[DFT-PBE] orthorhombic LaFeLu2O6 (Amm2) (remark: doubtful): hole mass (harmonic mean over directions) = 2.581 m_e
[DFT-PBEsol] rhombohedral ordered YSc0.5Ga0.5N2 (R-3m): volume = 12.3 Å³ per atom